Calculated properties

[PET-OMat-S (machine-learned potential)] Cs2PuCl6 (P-3m1, No. 164), biaxially strained by +0.8% in the (11-20) plane: lowest optical phonon at the zone centre (negative if imaginary) = 27.52 cm⁻¹
[SevenNet-0 (machine-learned potential)] Ba4As2HBr (R-3m), +3% biaxial strain in the (0001) plane, other dimensions held (remark: doubtful: it relaxed to a cell whose proportions differ from the given one's by over 8%): lowest optical phonon at the zone centre (negative if imaginary) = 21.67 cm⁻¹
[LDA] BSeCl (Amm2, No. 38): lowest optical phonon at the zone centre (negative if imaginary) = 64.61 cm⁻¹
[PBEsol] MgO2 (Pa-3, No. 205), +1.5% uniaxial strain parallel to [001]: lowest optical phonon at the zone centre (negative if imaginary) = 213.6 cm⁻¹